Calculated properties

Cs$_2$O$_9$V$_4$ (I-42d) by r2SCAN -> bulk modulus B$_0$ 43 GPa
LaN$_3$O$_3$SrTa$_2$ (P1) by r2SCAN -> bulk modulus B$_0$ 168 GPa
Cd$_2$SSe (I-42d) by r2SCAN+rVV10 -> net magnetic moment μ 0.0 μ_B/atom
PdSbO4 (Cmmm) by r2SCAN -> bulk modulus B$_0$ 201 GPa
Nd5SiTe5 (C2/m) by r2SCAN -> mean atomic volume 34 A^3/atom
PtSc$_4$Te (Pnma), neutral point defect V$_\text{Pt}$, Pt-rich conditions by r2SCAN -> formation energy 4.1 eV
Ag$_4$Ba$_4$Si$_2$Te$_9$ (Pbam), neutral point defect V$_\text{Ag}$, Ag-rich conditions by r2SCAN -> formation energy 0.0 eV
Tb4Mg2Pd4H (Amm2), no spin by r2SCAN -> formation energy from the elements -0.8 eV atom⁻¹
BaP$_3$Pt$_2$ (P2$_1$/c) by r2SCAN -> mean atomic volume 23 A^3/atom
Mo$_2$Si (I4/mcm) by RPBE (remark: −1.84 eV and −2.12 eV on other faces) -> CO adsorption energy (RPBE) -1.86 eV
Rh16Pt7Ge (Cm), (001) surface by r2SCAN -> γ$_{surf}$ 2.2 J m⁻²
albite (AlNaO$_8$Si$_3$), (100) slab by r2SCAN -> γ$_{surf}$ 1.1 J m⁻²
1T-HfSe2 (P-3m1) by vdW-DF-cx (remark: without spin-orbit coupling) -> calculated VBM–CBM gap 0.2 eV; vs measured: band gap = 1.13 eV
Ba$_2$S$_2$Se$_2$Si (P2$_1$/m) by r2SCAN+rVV10 -> crystallographic density D$_x$ 4.39 g/cm³, decomposition energy (negative if stable) -16 meV atom⁻¹, atomisation energy per atom 4.81 eV atom⁻¹
Ir3PSm (I4mm) by r2SCAN -> formation energy from the elements -0.9 eV atom⁻¹
(01-15)-oriented B$_{36}$InSc$_8$Ti$_9$ surface (R-3m) by r2SCAN -> γ$_{surf}$ 3.0 J m⁻²
(110)-oriented Cl$_4$ErNa surface (P2/c) by r2SCAN -> γ$_{surf}$ 0.2 J m⁻²
ZnAl4As4Se (R3m) by r2SCAN+rVV10 -> bulk modulus B$_0$ 75 GPa
ScSbTe3 (R3m) by r2SCAN+rVV10 -> mean atomic volume 31 A^3/atom
Ag$_2$MgSnTe$_4$ (I-4) by r2SCAN -> mean atomic volume 34 A^3/atom
Co2B (I4/mcm), (211) surface by r2SCAN (remark: on (211), nearest to Co) -> kinetic barrier to dissociation of surface-bound H$_2$O with the r2SCAN meta-GGA 0.86 eV, activation barrier E$_a$ for dissociative adsorption of H$_2$O(g) calculated with the r2SCAN functional 0.19 eV, H$_2$O dissociated-state energy with the fragments next to each other (r2SCAN meta-GGA) -0.93 eV, TS energy for H$_2$O bond scission calculated with the r2SCAN meta-GGA 0.189 eV
CuGaHg$_2$Te$_4$ (I-42m) by r2SCAN+rVV10 -> crystallographic density D$_x$ 7.07 g/cm³, decomposition energy (negative if stable) 13 meV atom⁻¹, atomisation energy per atom 2.54 eV atom⁻¹
CrSe$_3$Sn (R-3) by r2SCAN+rVV10 -> mean atomic volume 24 A^3/atom
pyrite-type GeN2 (Pa-3) by r2SCAN -> net magnetic moment μ 0.0 μ_B/atom